DFT results

Task: estimate the PET-OMat-S (machine-learned potential) result for Mo₄Pt₃Cu (Cmm2, No. 35) (remark: without LO-TO splitting).
Answer: highest optical phonon frequency at Γ 221 cm⁻¹